Cu2HgSnSe2S2 [Fmm2] by PBEsol -> E_mix (ref. Cu2HgSnSe4 and Cu2HgSnS4, both I-42m) 5.611 meV atom⁻¹